An O atom (bonded to 1 In, 1 Ga and 1 Zn at 1.82 to 2.10 Å) in amorphous InGaZnO4 cooled from the melt at 3 K/ps (defect-free, quenched sample 5) was studied in HSE06 on r²SCAN geometries (remark: such values missed their lab check; a learned potential made the glass), where its ¹⁷O quadrupole coupling constant (C_Q) equals 3.71 MHz.